Simulation summary

crystal  space group  system  functional  remark  result
rock-salt GaN doped with 33.3 at.% Dy (cation basis)  -  no applied stress, one SQS realization with cell contents Ga$_{32}$Dy$_{16}$N$_{48}$  r2SCAN+rVV10  this method missed its lab check  ΔE vs. wurtzite (B4) 429.4 meV per formula unit
disilicon dinitride oxide  Cmc2$_{1}$, #36  carbon on the nitrogen site, charge 0, spin 1/2, about C1 symmetry, nucleus: Si with 1 O at 1.63 Å, 2 N at 1.72 to 1.73 Å and 1 C at 1.80 Å, 1.8 Å from the atom with the most spin, mean of 2 alike  r2SCAN on HSE06 geometries  the isotropic part lacks core polarization  ²⁹Si isotropic hyperfine coupling constant 37.9 MHz; ²⁹Si anisotropic hyperfine parameter b (with A∥ = a + 2b) -1.11 MHz
aqueous cleavage of the Si-O bond of C8H24O4Si4 (SMILES C[Si]1(C)O[Si](C)(C)O[Si:1](C)(C)[O:2][Si](C)(C)O1, between its mapped atoms) by acid hydrolysis with H3O⁺  -  3 extra explicit H2O, [etchant] = 1 M, associative pathway  ωB97M-V/SMD//B3LYP-D4  this method missed its lab check; probably too high, as the hydronium must stay beside the bond  ΔG of the reactant complex vs. separated reactants (25 °C) 26.2 kJ/mol; G(adduct intermediate) − G(separated reactants) at 25 °C 87.2 kJ/mol; ΔG(separated reactants → TS2) for Si–O bond cleavage with transfer of hydrogen at 25 °C 95.4 kJ/mol; product-complex free energy at 25 °C, referenced to the free reactants 45.1 kJ/mol
a-HfO$_{2}$ (6.7 OH/nm²)  -  reaction O-H* + Hf(NMe2)4 → O-Hf(NMe2)3* + HNMe2 (Hf(NMe2)4 = tetrakis(dimethylamido)hafnium) at a full inhibitor layer of pyrrole (bound by pyrrole + OH* → C4H4N* + H2O; 3.3 per nm²), less one molecule per cell,, simulation cell cross-section 1.19 nm²  optB88-vdW//r2SCAN+rVV10  not checked against measurements; one patch of a glass that a learned potential made; the top may be a constrained point on the way into the layer  E$_{TS}$ relative to the separated reactants -1.22 eV; ΔE‡ shift of the TS level by the inhibitor (inhibited − uninhibited, best site on each) 0.80 eV
germanium-doped Hf$_{0.5}$Zr$_{0.5}$O$_{2}$, antipolar orthorhombic phase (Pbca), dopant concentration 6.25% of cation sites  -  in-plane cell vectors of the polar phase's (111) plane scaled by +2% biaxial strain, own orientation of lowest energy, one special quasi-random Hf$_{15}$Zr$_{15}$Ge$_{2}$O$_{64}$ cell  LDA  not checked against measurements  film energy relative to the polar orthorhombic phase (Pca2_1) film 26.8 meV per formula unit
ruthenium  P6$_{3}$/mmc, #194  freestanding (10-10) thin film (t = 3.05 nm), 26 atomic planes, top and bottom Ru-terminated, each 0.78 Å from the next plane inward as cut, 300 K, [1-210] transport direction, from projections on atom-centered spheres  r²SCAN  magnetic here, unlike the bulk, perhaps spuriously; functionals differ widely on its moments  relative surface-state contribution to the ballistic conductance (states with over 75% weight within 5 Å of the surface) 7 %
carbon  Fd-3m, #227  substitutional hafnium atom, total spin moment of 1 μB in the +1 charge state and 0 μB in the 0 charge state  HSE06  such energies were too low in their lab check  vertical emission energy for radiative electron capture at charge state +1 4.45 eV; E$_{opt}$ (vertical), electron photoionization to the conduction band from charge 0 5.06 eV; classical (Franck-Condon) emission energy for radiative hole capture at charge 0 0.23 eV; vertical photoionization energy for hole emission from charge state +1 0.84 eV
ZrCoP  Pnma, #62  r²SCAN geometry, b < a < c setting  HSE06  its Fermi surface is small, so slight doping could change this greatly  specific Sharvin conductance, (111) plane 0.0554 ×10¹⁵ S/m²
gas-phase dissociation W(SiMe3)F5⁺ (rearranged) → W(SiMe3)F4 + F⁺  -  -  ωB97M-V//ωB97X-D3(BJ)  not checked against measurements  dissociation energy D_0 14.99 eV
gaseous WH2F2⁺  -  doublet, cation of: difluorodihydridotungsten  ωB97X-D3(BJ)  -  W Hirshfeld charge 1.08 e; Hirshfeld charge per H atom 0.02 e; Hirshfeld charge per F atom -0.06 e; spin population (Hirshfeld) of the tungsten atom 0.96; Hirshfeld spin on each H 0.02; Hirshfeld spin on each F 0.01
gaseous Mo(CO)2(PMe3)  -  name: dicarbonyl(trimethylphosphine)molybdenum  ωB97M-V without VV10//ωB97X-D3(BJ)  -  molecular dipole moment 6.17 D
diamond cubic Si  Fd-3m  interstitial Zn, charge +1, spin 1/2, about Td symmetry, nucleus: Si with 4 Si at 2.35 to 2.36 Å, 4.54 Å from the atom with the most spin, mean of 12 alike  PBEsol on HSE06 geometries  probably depends on the cell's size  local spin population from Voronoi analysis 0.010 electrons